First-principles data

amorphous In-Ga-Zn-O (In:Ga:Zn = 2:1:2), O atom (bonded to 2 In and 2 Zn; 2.80 Å from the defect) (the higher in shift of 2 such) at an O vacancy (charge +2; the missing O was bonded to 1 Ga and 3 Zn; nearest metals Ga at 1.8 Å, Zn at 2.0 Å, Zn at 2.2 Å, Zn at 2.7 Å and In at 3.6 Å) by DFT-r2SCAN (remark: not checked against measurements; a learned potential made the glass; without the cell's charged background, about 0.2 eV higher per unit of positive charge; with the core hole its sign may differ) -> O 1s binding energy shift in the initial-state approximation, relative to the O mean in the pristine film 0.34 eV, O 1s binding energy shift in the initial-state approximation, relative to the same atom without the defect 0.41 eV
amorphous InGaZnO4 of low density (4.75 g/cm³), O atom (bonded to 2 Ga and 1 Zn; 2.74 Å from the defect) at interstitial H (charge -1; as a hydroxyl; nearest metals Zn at 2.5 Å, In at 2.8 Å, Ga at 2.9 Å, In at 2.9 Å and Ga at 3.5 Å) by DFT-r2SCAN (remark: not checked against measurements; a learned potential made the glass; it may ionize in a larger cell; metals trap two of the electrons, and in HSE06 such forms are almost never as stable as charge +1; includes a lasting rearrangement of the glass; without the cell's charged background, about 0.2 eV higher per unit of positive charge; with the core hole its sign may differ) -> O 1s binding energy shift in the initial-state approximation, relative to the O mean in the pristine film 0.31 eV, O 1s binding energy shift in the initial-state approximation, relative to the same atom without the defect 0.10 eV
amorphous In-Ga-Zn-O (In:Ga:Zn = 2:2:1), O atom (bonded to 1 In and 2 Ga; to 2 In and 2 Ga without the defect; 3.77 Å from the defect) at interstitial H (charge +1; as a hydroxyl; nearest metals Ga at 2.3 Å, Zn at 2.6 Å, Ga at 2.9 Å, In at 3.1 Å and Ga at 3.2 Å) by DFT-r2SCAN (remark: not checked against measurements; a learned potential made the glass; includes a lasting rearrangement of the glass; without the cell's charged background, about 0.2 eV higher per unit of positive charge; with the core hole its sign may differ) -> O 1s binding energy shift in the initial-state approximation, relative to the O mean in the pristine film 0.18 eV, O 1s binding energy shift in the initial-state approximation, relative to the same atom without the defect -0.19 eV
amorphous In-Ga-Zn-O (In:Ga:Zn = 3:1:1), O atom (bonded to 3 In; 3.91 Å from the defect) at interstitial H (charge -1; as a hydroxyl; nearest metals In at 2.4 Å, In at 2.5 Å, In at 2.9 Å, Ga at 2.9 Å and Ga at 3.3 Å) by DFT-r2SCAN (remark: not checked against measurements; a learned potential made the glass; metals trap two of the electrons, and in HSE06 such forms are almost never as stable as charge +1; without the cell's charged background, about 0.2 eV higher per unit of positive charge; with the core hole its sign may differ) -> O 1s binding energy shift in the initial-state approximation, relative to the O mean in the pristine film -0.21 eV, O 1s binding energy shift in the initial-state approximation, relative to the same atom without the defect 0.06 eV
amorphous Ga2O3, O atom (bonded to 3 Ga; 3.61 Å from the defect) at interstitial H (charge -1; as a hydroxyl; nearest metals Ga at 2.5 Å, Ga at 2.6 Å, Ga at 2.6 Å, Ga at 2.7 Å and Ga at 3.0 Å) by DFT-r2SCAN (remark: not checked against measurements; a learned potential made the glass; metals trap two of the electrons, and in HSE06 such forms are almost never as stable as charge +1; without the cell's charged background, about 0.2 eV higher per unit of positive charge; with the core hole its sign may differ) -> O 1s binding energy shift in the initial-state approximation, relative to the O mean in the pristine film -0.34 eV, O 1s binding energy shift in the initial-state approximation, relative to the same atom without the defect -0.16 eV
amorphous In-Ga-Zn oxide (In:Ga:Zn = 5:1:6), O atom (neighbours In at 2.11 Å (which has 5 O), In at 2.24 Å (6 O), In at 2.25 Å (5 O), In at 2.26 Å (5 O); 3.46 Å from the defect) at interstitial H (charge -1; as H on metal; nearest metals In at 1.9 Å, In at 2.0 Å, In at 2.2 Å, Zn at 2.9 Å and In at 3.5 Å) by DFT-r2SCAN (remark: not checked against measurements; a learned potential made the glass; usually not the lowest form at this charge; includes a lasting rearrangement of the glass; without the cell's charged background, about 0.2 eV higher per unit of positive charge; with the core hole its sign may differ) -> O 1s binding energy shift in the initial-state approximation, relative to the O mean in the pristine film 0.24 eV, O 1s binding energy shift in the initial-state approximation, relative to the same atom without the defect -0.41 eV